Simulation summary

Compound; Method; Total energy change from the initial state [eV]
Si: silicon with 1 P added and 3 Si removed, in charge state −1, structure f789f9; r²SCAN; -0.85